Calculated properties

pristine InAs(110), surface As atom (bonded to 3 In, and to Ti of the adsorbate; 0.4 Å below the adsorbate-free surface's top heavy atom) beside the adsorbed product of the step TiCl4 → TiCl3* + Cl*, coverage 0.64 per nm² | PBEsol ΔSCF on r2SCAN+rVV10 geometries (remark: its lab check passed, but had no case like this; the product may have lower forms) | As 3d5/2 binding energy shift relative to the substrate peak 0.24 eV
(100)-oriented Si0.5Ge0.5 with a bare surface (tilted dimers, p(2×2) superstructure), As atom (in AsH2; bonded to 2 H, and to Si of the surface) of reacted AsH3 (split into AsH2 (on Si) and H (on Si)), coverage 0.82 per nm² | r2SCAN ΔSCF on r2SCAN+rVV10 geometries (remark: not checked against measurements; one random arrangement of the alloy; other products may be lower) | As 3d5/2 BE shift from As with 3 bonded H neighbors in AsH3 vapor -2.69 eV | initial-state As 3d5/2 chemical shift referenced to As bonded to 3 H atoms in the free AsH3 molecule 0.10 eV | final-state component ΔE_final of the As 3d5/2 shift from As bonded to 3 H in AsH3 gas -2.79 eV
adsorbate-free Co(0001), As atom (bonded to 3 H, and to Co of the surface) of intact adsorbed AsH3, coverage 1.19 per nm² | RPBE ΔSCF on r2SCAN+rVV10 geometries (remark: not checked against measurements; at best metastable, as a reacted form is lower) | XPS chemical shift of As 3d5/2 vs. As bonded to 3 H in AsH3(g) (adsorbate-free surface work function added) -1.70 eV